Computed values

[RPBE ΔSCF on r2SCAN+rVV10 geometries] bare (111)-oriented rhodium surface, Al atom (in AlCl2; bonded to 2 Cl, and to 3 Rh of the surface) of reacted AlCl3 (split into AlCl2 (on Rh) and Cl (on Rh)), θ = 1.01 nm⁻² (remark: its lab check passed, but had no case like this; its calibration, in a metal, may not carry over; other products may be lower): Al 2p3/2 binding energy (referenced to the Fermi level, calibrated to one measured line) = 73.21 eV
[HSE06 ΔSCF on r2SCAN+rVV10 geometries] non-crystalline Al2O3 carrying 7.2 OH per nm² of surface, surface Al atom (bonded to 2 O, and to 2 F of the adsorbate; 0.5 Å below the adsorbate-free surface's top heavy atom) beside reacted F2 (split into 2 × F (on Al)), θ = 0.90 nm⁻² (remark: its lab check passed, but had no case like this; one small patch, and a learned potential made the glass; the surface is metastable, as it has a lower form; its calibration, in a metal, may not carry over; other products may be lower): binding energy E_b of the aluminum 2p3/2 level with respect to the vacuum level of the surface without adsorbates (calibrated to one measured line) = 80.12 eV